First-principles data

The neutral point defect V_Y in M'-YTaO4 in P2/c (relative to the pure elements, supercell of 24 atoms) was studied in PBE, where its formation energy E_f equals 14.20 eV.

Within MACE-MPA-0 (machine-learned potential), the neutral point defect V_Sn (site 6 of 6) in Sn6Ge3Si5 in P1 (relative to the pure elements, supercell of 28 atoms) is found to have a formation energy E_f of 0.50 eV.

The neutral point defect V_Ca in novgorodovaite (CaCH2O3Cl) (relative to the pure elements, supercell of 32 atoms) was studied in r²SCAN (remark: doubtful), where its formation energy E_f equals 8.53 eV.

Within TPSS, the neutral point defect Si_Ge (next to 1 Ge, 1 Si and 2 Sn) in SnSi2Ge3 in Cm (relative to the pure elements, supercell of 36 atoms) (remark: doubtful: it includes the strain energy of another functional's geometry) is found to have a formation energy E_f of 0.07 eV.

A neutral Mo-on-Ta antisite in MoTaTe4 in P-6m2 (24-atom cell, from the pure elements) was studied in PBEsol (remark: doubtful: it includes the strain energy of another functional's geometry), where its formation energy E_f equals 0.14 eV.

A neutral S-on-Ru antisite in pyrite-type RuS2 in Pa-3 (24-atom cell, Ru-rich) was studied in LDA (remark: doubtful: it includes the strain energy of another functional's geometry), where its formation energy E_f equals 5.86 eV.

Within MACE-MPA-0 (machine-learned potential), a neutral Sn vacancy in SnGe7 in P-43m (32-atom cell, Ge-rich) is found to have a formation energy E_f of 1.81 eV.

The neutral point defect Zn_i in ordered Mg0.25Cd0.5Zn0.25O in P3m1 (relative to the pure elements, supercell of 32 atoms) was studied in PET-OMat-S (machine-learned potential), where its formation energy E_f equals 0.96 eV.

The neutral point defect H_i in W2B in I4/mcm (-2% biaxial (001) strain, 24-atom supercell, B-rich conditions) was studied in PET-OMat-S (machine-learned potential), where its formation energy E_f equals 0.77 eV.

The neutral point defect Sb_Ge in GeBiSbS4 in R3m (relative to the pure elements, supercell of 28 atoms) was studied in rev-vdW-DF2, where its formation energy E_f equals 0.21 eV.

The neutral point defect V_Si (site 1 of 4) in ordered Si0.5Ge0.5 in P3m1 (32-atom cell, Si-rich growth conditions) was studied in PBE (remark: doubtful), where its formation energy E_f equals 2.31 eV.

Within PBE, the neutral point defect V_Si (site 2 of 3) in ordered Ge1.5Si1.5N4 in Pm (relative to the pure elements, supercell of 28 atoms) is found to have a formation energy E_f of 11.06 eV.

Within WC, the neutral point defect V_Te in Mg3SSeTe in P3m1 (relative to the pure elements, supercell of 54 atoms) (remark: doubtful: it includes the strain energy of another functional's geometry) is found to have a formation energy E_f of 2.64 eV.

The neutral point defect V_C (next to 4 Hf and 2 Ta) in HfTaC2 in P4/mmm (relative to the pure elements, supercell of 32 atoms) was studied in PET-OMAD-S (machine-learned potential), where its formation energy E_f equals 1.45 eV.

A neutral Ni vacancy (site 4 of 4) in Pt3Ni5Si8 in Cm (32-atom cell, from the pure elements) was studied in SevenNet-l3i5 (machine-learned potential), where its formation energy E_f equals 1.38 eV.

Within revPBE, the neutral point defect V_Al (site 2 of 3) in ScAl3O6 in Cm (relative to the pure elements, supercell of 30 atoms) (remark: doubtful: it includes the strain energy of another functional's geometry) is found to have a formation energy E_f of 10.60 eV.

The neutral point defect V_P in ordered GaP0.25As0.75 in I-42m (relative to the pure elements, supercell of 32 atoms) was studied in RPBE (remark: doubtful: it includes the strain energy of another functional's geometry), where its formation energy E_f equals 2.91 eV.

A neutral N interstitial in Sc4AlN5 in C2/m (30-atom cell, from the pure elements) was studied in r2SCAN+rVV10 (remark: doubtful: it includes the strain energy of another functional's geometry), where its formation energy E_f equals 3.37 eV.

Within r²SCAN, a neutral Ga vacancy in Mo2GaC MAX phase in P63/mmc (32-atom cell, from the pure elements) is found to have a formation energy E_f of 1.93 eV.

A neutral Pd vacancy in PdAu in R-3m (under +1% of biaxial strain in the (0001) plane ({111} on the underlying cubic axes), 32-atom cell, Au-rich) was studied in SevenNet-l3i5 (machine-learned potential), where its formation energy E_f equals 0.98 eV.

Within PBE, the neutral point defect V_S (next to 3 Hg and 1 Mg) in ordered Hg0.5Mg0.5S in P3m1 (relative to the pure elements, supercell of 36 atoms) is found to have a formation energy E_f of 1.41 eV.

The neutral point defect V_K in ordered KTa0.5Nb0.5O3 in P4/mmm (relative to the pure elements, supercell of 30 atoms) was studied in PBEsol, where its formation energy E_f equals 4.44 eV.

Within PBE, a neutral Ge-on-Si antisite (site 1 of 2) in GeSi2N4 in P21/m (28-atom cell, from the pure elements) is found to have a formation energy E_f of 2.56 eV.

The neutral point defect V_Al in ordered Sc0.6Al0.4N in R-3m (relative to the pure elements, supercell of 40 atoms) was studied in SevenNet-l3i5 (machine-learned potential), where its formation energy E_f equals 6.84 eV.